{"compound": "MoSi2", "space_group": "I4/mmm", "system": "off-center F on the Mo site", "method": "RPBE", "remark": "not checked against measurements", "formation energy above that of the most favorable F site, at the Mo-rich extreme where the formation energy of a native defect falls to zero [eV]": 4.75, "formation energy above that of the most favorable F site, at the Si-rich extreme where the formation energy of a native defect falls to zero [eV]": 0.00, "formation energy relative to the most stable F site, at the midpoint of the chemical potential range [eV]": 0.73}
{"compound": "AgHf2", "space_group": "I4/mmm", "system": "crystal structure from r2SCAN", "method": "r2SCAN", "Fermi velocity averaged over the Fermi surface [×10⁵ m/s]": 5.71}